Simulation summary

crystal  symmetry  theory  remark  energy relative to the P4/nmm structure [meV/atom]
hexagonal LaSF  P-6m2, No. 187  B1WC  doubtful: it includes the strain energy of another functional's geometry  68.47